compound & theory & Al–I distance in the transition state, breaking bond [Å] & transition-state imaginary-mode wavenumber with immobile slab atoms, sign dropped [cm-1] & q_Bader(ads) at the TS [e] & ZPE(TS) − ZPE(reactant state) [eV] \\
\hline
the reaction Al(N(CH3)2)3I* → Al(N(CH3)2)3* + I* on Al/Cu-terminated θ-CuAl2(101) & rev-vdW-DF2 & 2.99 & 24 & -0.95 & -0.02 \\